Calculated properties

According to rev-vdW-DF2, H<sub>2</sub> on Rh(111) in the presence of preadsorbed acac (1.3 ligands/nm²) (1.57 nm² cell, acac: acetylacetonate) (remark: it may split as it lands) has a nearest surface Rh distance from adsorbate H of 1.68 angstrom and a H–H bond length in the adsorbate of 0.93 angstrom.